At the rVV10 level, a sheet of SnGeSSe (space group Pm) (1 layer) (remark: doubtful) shows an electron band mass of 0.25 m0.
At the DFT (PBEsol) level, Al2In2P2AsSb (space group Pm) shows an electron band mass of 0.08 m0.
At the DFT (LDA) level, Pt1 S2 Se2 Sn1 (space group P2/m) shows an electron band mass of 0.52 m0.
At the DFT (LDA) level, ordered Si₀.₅Ge₂.₅N₄ (space group R-3m) shows an electron band mass of 0.40 m0.
According to DFT (r2SCAN), Hf₂PtNiSn₂ intermetallic (space group R3m) has an electron band mass of 0.80 m0.
At the DFT (LDA) level, lead fluoride (PbF₄) (space group I4/mmm) shows an electron band mass of 0.65 m0.
According to DFT (PBE), Cd3 S1 Se2 Te1 Zn1 (space group Pm) has an electron band mass of 0.06 m0.
According to PBE+D3(BJ), a sheet of ordered SnS₁.₄Se₀.₆ (space group Cm) (2 layers) (remark: doubtful) has an electron band mass of 0.36 m0.